| crystal | symmetry | theory | result |
|---|---|---|---|
| Ti₂S₃ | Cc | r2SCAN | worst-axis resistivity scaling figure of merit ρ_0 × λ 162 ×10⁻¹⁶ Ω m² |
| La3RuGe2 | Pnma | r2SCAN | density of electronic states at ε_F 0.58 per eV per atom |
| Ca₂FeTa₂O₈ | C2/c | r2SCAN+U | Θ_CW 3.4 K |
| Au2AsTe | Cm | r2SCAN+rVV10 | mean Bader charge on gold atoms -0.19 e; mean Bader charge on arsenic atoms 0.16 e; mean Bader charge on tellurium atoms 0.21 e |
| CeCo₉Ge₄ | I4/mcm | r2SCAN | V/N 13 Å³ per atom |
| TaCoIr2 | P4/mmm | r2SCAN | density of electronic states at ε_F 0.47 per eV per atom |
| Co₃Ni₂Pt₃ | Immm | r2SCAN | V/N 13 Å³ per atom |
| PbNiF₆ | R3̄ | r2SCAN+U | elastic tensor component C15 -3.2 GPa |